DFT results

Task: estimate the PBEsol result for the band of the bend of OH bonded to Si (mixed with the Si-O stretch of OH bonded to Si; motion of the slab's own bonds; the lower in wavenumber of 2 such; one mode per cell) at the reacting site before the step O-SiMe3* + Al2Me6 → O-Al2Me5* + SiMe4 (earlier: SiMe3(NMe2) binds at O-H and loses NMe2 as HNMe2) on hydroxylated α-cristobalite SiO₂(101) (single silanols, 4.9 OH/nm²) (1.6 nm² surface cell) (remark: not checked against measurements).
Answer: infrared intensity per cell for polarization perpendicular to the surface 4.8 km/mol

Task: estimate the PBEsol result for the band of the Si-H stretch of SiH bonded to three Si (one mode per cell) at the reacting site after the step Cl* + H* → HCl(g) (at two top atoms that face each other across a trough (Ge-Cl and Ge-H)) on Si(110) covered with hydrogen except at the reacting site (1.3 nm² surface cell) (remark: not checked against measurements; the product may have lower forms).
Answer: infrared intensity per cell for polarization perpendicular to the surface 6.8 km/mol